Computed values

Calculations on the (100) Pd₄Cu₅Al surface (space group P1̄) with RPA, on RPBE's structures yield an E_ads^RPA(CO) of -0.84 eV.

Calculations on Ba₄ZrN₄ (space group P1̄) with an optimally tuned hybrid with spin-orbit coupling yield a theoretical Eg of 1.81 eV.

With DFT (r2SCAN), we obtain for the (211) A15 Mo₃Sn surface (space group Pm3̄n) a work function of 4.30 eV.

Calculations on Pd₆Ag₂S (space group Fm3̄m) with hybrid DFT (HSE06) yield a mass density of 10.21 g/cm^3 and a ΔE vs. competing phases of -33 meV per atom.

With DFT (r2SCAN), we obtain for a dilute Cu solute in HfTa5Mo6 (space group Immm) an E_sol(Cu) of 0.16 eV, an E_sol(Cu) at the solubility limit of 0.98 eV, a change in supercell volume due to one Cu atom of -2.3 Å^3 and a ΔH_sol(saturation) − ΔH_sol(elemental reference) of 0.83 eV.

With TASK, we obtain for CaFe2O4-type strontium indate a theoretical direct–fundamental bandgap difference (TASK) of 0.06 eV.

With DFT (r2SCAN), we obtain for L21 Ni₂TiGa an rms Fermi velocity of 3.07 10⁵ m/s, an a-axis plasma frequency of 4.11 eV, a b-axis plasma energy ħω_p of 4.11 eV and an ωp,c of 4.11 eV.

With DFT (r2SCAN), we obtain for RhAlSi (space group P2₁/m) a net spin moment of 0.00 μB per atom.

With DFT-LDA, we obtain for SrCa₅O₆ (space group C2/m) a bulk modulus B0 of 123 GPa.

Calculations on Sc₃TlB (space group Pm3̄m) with DFT (r2SCAN) yield a net spin moment of 0.00 μB per atom.

With DFT (r2SCAN), we obtain for the (010) CaRhSn₂ surface (space group Cmcm) a γ_surf of 0.71 J/m^2.

Calculations on NaFe₆Ge₆ (space group P6/mmm) with DFT (r2SCAN) yield a ΔEf of -0.05 eV per atom.

With r2SCAN+rVV10, we obtain for the (101) MgPtIn surface (space group Pnma) a γ_surf of 1.21 J/m^2.

With DFT (r2SCAN), we obtain for Na3AgO2 (space group Ibam) a ΔEf of -1.16 eV per atom.

With DFT (r2SCAN), we obtain for FeCo₂ (space group P4/mmm) a bulk modulus B0 of 200 GPa.

Calculations on Zr₂N (space group P4₂/mnm) with DFT (r2SCAN) yield an elongation of the equilibrium crystal habit of 1.05, a flatness of the Wulff construction of 1, an area fraction of the dominant facet family in the Wulff shape of 43 %, a weighted surface energy γ̄ (Wulff shape) of 2.074 J/m^2, a nanoparticle formation energy (size 5 nm) of -1.118 eV per atom and an equilibrium crystal shape (ECS) sphericity Ψ of 0.95.

Calculations on CrO(PO₄) (space group P4/n) with r2SCAN+rVV10 yield an E_exf of 24.75 meV/Å^2.

Calculations on interstitial Cl in δ′-NbN (space group P63/mmc) with DFT (r2SCAN) (remark: with one N atom pushed out of its site, with the framework broken) yield a Cl binding energy (one added atom) of -9.16 eV.

With r2SCAN+rVV10, we obtain for SrAl₂Te₄ (space group P4/nbm) a mean atomic volume of 33.0 Å³/atom.

Calculations on YHfN₂ (space group I4₁/amd) with DFT (r2SCAN) yield a mean atomic volume of 12.9 Å³/atom.

With DFT (r2SCAN), we obtain for Ti₁₅ReS₃₂ (space group Cm) a mass density of 3.40 g/cm^3, a ΔE vs. competing phases of 39 meV per atom and a cohesion energy of 5.00 eV per atom.

Calculations on Y₂SnTe (space group I4₁/amd) with r2SCAN+rVV10 yield an elongation of the equilibrium crystal habit of 1.01, a flatness of the Wulff construction of 1, an area fraction of the dominant facet family in the Wulff shape of 52 %, a weighted surface energy γ̄ (Wulff shape) of 0.768 J/m^2, a nanoparticle formation energy (size 5 nm) of -1.098 eV per atom and an equilibrium crystal shape (ECS) sphericity Ψ of 0.84.

Calculations on GePN₃ (space group P2₁) with r2SCAN (on a learned potential's structures, which DFT didn't relax again where its forces were small, with any size correction from that potential's own relaxations) yield a diffusion barrier of interstitial copper along the most favourable path of 0.396 eV.

Calculations on AuGe₄ (space group Ccce) with DFT (r2SCAN) yield a mass density of 8.51 g/cm^3, a ΔE vs. competing phases of 279 meV per atom, a cohesion energy of 3.51 eV per atom and a density of states at the Fermi energy of 0.39 per eV per atom.